| formula | symmetry | system | functional | remark | result | expt. |
|---|---|---|---|---|---|---|
| C2 Hf1 N2 Nb3 | Cm | - | PET-MAD-S 1.6 (machine-learned potential) | - | B_0 259 GPa | - |
| Ge1 Mn1 Na2 O4 | Pc | Mn-site Sb (Sb_Mn), 1/4 substitution | GGA-PBEsol | doubtful: the moment doesn't fit the electron count, so bands are partly filled on this k-mesh | cell spin magnetic moment 14.87 μ_B; largest single-site spin moment (m_max) 4.028 μ_B | - |
| Ga1 N4 Sc1 Y2 | C2/m | - | DD-r2SCANH | - | theoretical largest E_g near the Fermi energy 1.708 eV; theoretical energy separation between the highest filled and lowest empty states 1.708 eV | - |
| Bi3 O6 Sc1 | R-3 | - | OFR2 | doubtful: it includes the strain energy of another functional's geometry | formation enthalpy -1.8 eV per atom | - |
| Rh5 Ti1 (1 0 0) surface | Cmmm | 5.7 Å thick film | LDA | - | work function Φ 4.7 eV | - |
| Cd3HgS2Se2 | R3m | (11-20) surface, 4.2 Å film | HSE | - | theoretical smallest direct gap 2.611 eV | - |
| LaCo2P2 | P4/nmm | (100) surface, 8.0 Å film | GGA-PBEsol | doubtful | magnetic moment 0.0 μB/atom | - |
| Co1 Cs2 F1 S2 | P-3m1 | neutral interstitial F (F_i), simulation box of 24 atoms | r²SCAN | doubtful | cell spin magnetic moment 1 μ_B | - |
| Mo1 Ta1 (1 0 0) surface | C2/m | 7.9 Å thick film | HSE | doubtful | near-Fermi-level density of states (DOS, window half-width ≈ 0.2 eV) 0.451 states/eV per atom | - |
| cristobalite-type GeO2 | P4_12_12 | Ge-site W (W_Ge), 1/8 substitution | vdW-DF-C09 | doubtful: it includes the strain energy of another functional's geometry | substitution energy E_sub 1.3 eV | - |
| Co1 Zn1 Zr1 (10-10) surface | P-62m | 17.6 Å thick film | GGA-PBEsol | - | work function Φ 3.8 eV | - |
| Sc4CNO2 | I4/mmm | Zr substituting for Sc (next to 1 C, 1 N and 4 O), 1 in 16 | r²SCAN | - | near-Fermi-level density of states (DOS, window half-width ≈ 0.4 eV) 0.206 states/eV per atom | - |
| anatase TiO2 | I41/amd | - | HSE | - | theoretical energy band gap 3.7 eV | band gap 3.2 eV (anatase) |
| Ba1 Nb5 O8 | P4/m | neutral Nb vacancy defect (Vac_Nb) (5-fold site), 28-atom supercell, elemental reference states | r²SCAN | - | formation enthalpy 3.7 eV | - |
| S10 Ti4 Zr1 | P-3m1 | neutral O interstitial (O_i), simulation box of 45 atoms | r2SCAN0 | - | theoretical largest E_g near the Fermi energy 1.304 eV; theoretical energy separation between the highest filled and lowest empty states 1.304 eV | - |
| La1 Lu2 Nb1 O7 | Cmcm | - | SevenNet-0 (machine-learned potential) | - | V/N 13 Å^3/atom | - |
| Lu2 O7 Si2 | C2/m | - | GGA-PBEsol | - | B_0 154 GPa | - |
| Zr6In2N | Fm-3m | - | GGA-PBEsol | without LO-TO splitting | maximum zone-center phonon frequency (no LO-TO splitting) 471 cm^-1 | - |
| Ge1 Si5 Y4 | C2/m | - | mBEEF | - | near-Fermi-level density of states (DOS, window half-width ≈ 0.4 eV) 0.295 states/eV per atom | - |
| Ca2ZnNAs | P21/m | (100) surface, 19.0 Å film | SOGGA | - | E_vac − E_CBM 1.8 eV | - |
| L21 Co2FeAl | - | Co-site Mn (Mn_Co), 1/16 substitution | r2SCAN+rVV10 | - | near-Fermi-level density of states (DOS, window half-width ≈ 0.4 eV) 0.290 states/eV per atom; spin polarization near E_F 19.80 %; cell spin magnetic moment 44.01 μ_B; largest single-site spin moment (m_max) 3.338 μ_B | - |
| Hf1 N6 W3 Zr2 | P3 | - | r²SCAN | - | formation enthalpy -1.2 eV per atom | - |
| CsAlTe2 | C2/c | (001) surface, 11.9 Å film | GGA-PBEsol | - | specific surface energy 0.3 J/m2 | - |
| Al3 As1 B1 P3 | Cm | - | r²SCAN | - | formation enthalpy -0.5 eV per atom | - |